Computed values

| formula | symmetry | case | theory | remark | result |
|---|---|---|---|---|---|
| delta-WN | - | dilute F_N defect | DFT (r2SCAN) | - | dissolution energy at saturation 3.13 eV; change in volume on solute incorporation 5.8 Å³ per solute atom |
| cubic Au3 Ca1 Ga1 | Pa-3, no. 205 | Ta at infinite dilution | DFT (r2SCAN) | it replaces Ga | dissolution energy at saturation 1.19 eV; change in volume on solute incorporation 1.7 Å³ per solute atom |
| tetragonal Ag2 Ba1 Sn2 | I4/mmm, no. 139 | Si at infinite dilution | DFT (r2SCAN) | it replaces Sn | dissolution energy at saturation 0.13 eV; change in volume on solute incorporation -13.8 Å³ per solute atom |
| orthorhombic Ca1 In2 Pd1 | Cmcm, no. 63 | Si at infinite dilution | DFT (r2SCAN) | it replaces In | dissolution energy at saturation 0.60 eV; change in volume on solute incorporation -8.7 Å³ per solute atom |
| B2 RuAl | Pm-3m, no. 221 | Ti at infinite dilution | DFT (r2SCAN) | it replaces Al | dissolution energy at saturation -0.04 eV; change in volume on solute incorporation 2.4 Å³ per solute atom; strongest impurity–vacancy binding energy (vacancy on a neighbouring site) -0.16 eV |
| tetragonal Al3 B2 Ru4 | P4/mmm, no. 123 | Bi at infinite dilution | DFT (r2SCAN) | it replaces Al | dissolution energy at saturation 2.51 eV; change in volume on solute incorporation 9.9 Å³ per solute atom |
| rock-salt TaC | Fm-3m | dilute Ir solute | DFT (r2SCAN) | it replaces Ta | dissolution energy at saturation 3.75 eV; change in volume on solute incorporation -0.9 Å³ per solute atom |
| cubic Cu7 Mn1 | Fm-3m, no. 225 | La at infinite dilution | DFT (r2SCAN) | it replaces Cu | dissolution energy at saturation 3.00 eV; change in volume on solute incorporation 24.8 Å³ per solute atom |
| Ni4GeSi3 | P21/m | dilute P solute | DFT (r2SCAN) | it replaces Ge | dissolution energy at saturation 0.00 eV; change in volume on solute incorporation -2.9 Å³ per solute atom |
| tetragonal Ti1 W7 | P4/mmm, no. 123 | Pd at infinite dilution | DFT (r2SCAN) | it replaces W | dissolution energy at saturation 1.87 eV; change in volume on solute incorporation -0.1 Å³ per solute atom |
| cubic B12 Y1 | Fm-3m, no. 225 | dilute O_B defect | DFT (r2SCAN) | - | dissolution energy at saturation 5.78 eV; change in volume on solute incorporation 1.0 Å³ per solute atom; strongest impurity–vacancy binding energy (vacancy on a neighbouring site) 2.46 eV |
| vasilite (Pd₁₆S₇) | - | As at infinite dilution | DFT (r2SCAN) | it replaces S | dissolution energy at saturation 0.63 eV; change in volume on solute incorporation 3.6 Å³ per solute atom |
| orthorhombic Cu1 Sn2 Sr1 | Cmcm, no. 63 | In at infinite dilution | DFT (r2SCAN) | it replaces Sn | dissolution energy at saturation 0.07 eV; change in volume on solute incorporation -0.7 Å³ per solute atom |
| orthorhombic Pt1 Si1 Zr1 | Pnma, no. 62 | Sb at infinite dilution | DFT (r2SCAN) | it replaces Si | dissolution energy at saturation 0.95 eV; change in volume on solute incorporation 10.5 Å³ per solute atom |
| cubic Co1 Fe2 Ge1 | F-43m, no. 216 | S at infinite dilution | DFT (r2SCAN) | it replaces Ge | dissolution energy at saturation 2.02 eV; change in volume on solute incorporation -2.3 Å³ per solute atom |
| AlB2-type YB₂ | - | Al at infinite dilution | DFT (r2SCAN) | it replaces B | dissolution energy at saturation 1.73 eV; change in volume on solute incorporation 13.3 Å³ per solute atom; strongest impurity–vacancy binding energy (vacancy on a neighbouring site) 0.28 eV |
| tetragonal YSi₂ | - | Zr at infinite dilution | DFT (r2SCAN) | it replaces Y | dissolution energy at saturation 1.12 eV; change in volume on solute incorporation -7.7 Å³ per solute atom |
| MnAl12 | Im-3 | dilute Sn solute | DFT (r2SCAN) | it replaces Al | dissolution energy at saturation 0.78 eV; change in volume on solute incorporation 9.8 Å³ per solute atom |
| tetragonal B1 Ni2 | I4/mcm, no. 140 | dilute O_B defect | DFT (r2SCAN) | - | dissolution energy at saturation 5.05 eV; change in volume on solute incorporation 4.0 Å³ per solute atom |
| orthorhombic Co₂Si | - | Fe at infinite dilution | DFT (r2SCAN) | it replaces Co | dissolution energy at saturation 0.73 eV; change in volume on solute incorporation 2.1 Å³ per solute atom; magnetic moment m of the solute 2.7 μB |
| AlB2-type ZrB₂ | - | dilute Hf_Zr defect | DFT (r2SCAN) | - | dissolution energy at saturation 0.01 eV; change in volume on solute incorporation -1.2 Å³ per solute atom |
| L10 FePt | P4/mmm | dilute Cu solute | DFT (r2SCAN) | it replaces Fe | dissolution energy at saturation 0.24 eV; change in volume on solute incorporation -0.6 Å³ per solute atom |
| D022 TiAl₃ | - | Ag at infinite dilution | DFT (r2SCAN) | it replaces Ti | dissolution energy at saturation 0.56 eV; change in volume on solute incorporation 2.8 Å³ per solute atom |
| hexagonal Ga1 Hf1 Rh1 | P-62m, no. 189 | Sn at infinite dilution | DFT (r2SCAN) | it replaces Ga | dissolution energy at saturation -0.18 eV; change in volume on solute incorporation 5.8 Å³ per solute atom |
| hexagonal HfB₂ | - | Al at infinite dilution | DFT (r2SCAN) | it replaces Hf | dissolution energy at saturation 0.57 eV; change in volume on solute incorporation -3.7 Å³ per solute atom |
| tetragonal In5 La9 Ru4 | I4/mmm, no. 139 | Ga at infinite dilution | DFT (r2SCAN) | it replaces In | dissolution energy at saturation 0.20 eV; change in volume on solute incorporation -6.0 Å³ per solute atom |
| eta2-CuAl | C2/m, no. 12 | Ca at infinite dilution | DFT (r2SCAN) | it replaces Al | dissolution energy at saturation 2.13 eV; change in volume on solute incorporation 13.8 Å³ per solute atom |
| tetragonal Ge2 La1 Rh2 | I4/mmm, no. 139 | Ir at infinite dilution | DFT (r2SCAN) | it replaces Rh | dissolution energy at saturation 0.00 eV; change in volume on solute incorporation 0.0 Å³ per solute atom |
| monoclinic Te4 Ti3 | C2/m, no. 12 | Ir at infinite dilution | r2SCAN+rVV10 | it replaces Te | dissolution energy at saturation 1.99 eV; change in volume on solute incorporation -13.1 Å³ per solute atom |
| hexagonal Mn₃Sn | P6₃/mmc, no. 194 | Bi at infinite dilution | DFT (r2SCAN) | it replaces Sn | dissolution energy at saturation 0.78 eV; change in volume on solute incorporation 6.3 Å³ per solute atom |
| orthorhombic B3 Nb2 | Cmcm, no. 63 | dilute O_B defect | DFT (r2SCAN) | - | dissolution energy at saturation 2.73 eV; change in volume on solute incorporation 2.6 Å³ per solute atom |
| NbVP | Pnma | dilute Cu solute | DFT (r2SCAN) | it replaces P | dissolution energy at saturation -0.40 eV; change in volume on solute incorporation 1.7 Å³ per solute atom |